Q: What does r²SCAN give for ScWCr (space group Imma, no. 74)?
A: The maximum integrated spin magnetization within an atomic sphere is 2.51 μ_B and the E(best non-AM order) − E(best AM order) is -27 meV per magnetic atom.

Task: estimate the r²SCAN result for NbVMn₄ (space group F4̄3m, no. 216).
Answer: maximum integrated spin magnetization within an atomic sphere 2.63 μ_B

Q: What does r2SCAN+U give for Mn₃Ta₂O₈ (space group I4₁/a, no. 88)?
A: The maximum integrated spin magnetization within an atomic sphere is 4.30 μ_B and the E(best non-AM order) − E(best AM order) is -0.9 meV per magnetic atom.

Task: estimate the r2SCAN+rVV10 result for RbCrP₂Se₆S (space group C2, no. 5).
Answer: maximum integrated spin magnetization within an atomic sphere 2.84 μ_B

Q: What does r²SCAN give for V₆PdGa (space group Pm3̄, no. 200)?
A: The maximum integrated spin magnetization within an atomic sphere is 0.84 μ_B.

Q: What does r2SCAN+U give for Na₂Li₃FeO₄ (space group Pnnm, no. 58)?
A: The maximum integrated spin magnetization within an atomic sphere is 3.70 μ_B and the E(best non-AM order) − E(best AM order) is -2.3 meV per magnetic atom.

Task: estimate the r²SCAN result for Ra2NpN3 (space group Cmme).
Answer: maximum integrated spin magnetization within an atomic sphere 1.33 μ_B

Task: estimate the r²SCAN result for AgNpZrS₄ (space group Imma, no. 74).
Answer: maximum integrated spin magnetization within an atomic sphere 3.52 μ_B and E(best non-AM order) − E(best AM order) -8.1 meV per magnetic atom